At the r2SCAN ΔSCF on r2SCAN+rVV10 geometries level, a surface Hf atom (bonded to 6 O, and to F of the adsorbate; 1.6 Å below the adsorbate-free surface's top heavy atom; one of 2 alike) beside intact adsorbed HfF4 on hydroxylated monoclinic HfO2(-111) surface (2.3 terminal OH/nm², 2.3 bridging OH/nm²) (at a coverage of 0.76/nm²) (remark: its lab check passed, but had no case like this; its calibration, in a metal, may not carry over; less sure for a transition metal in a compound) shows an EB(Hf 4f7/2) (adsorbate-free surface E_vac = 0, calibrated to one experimental line) of 21.58 eV.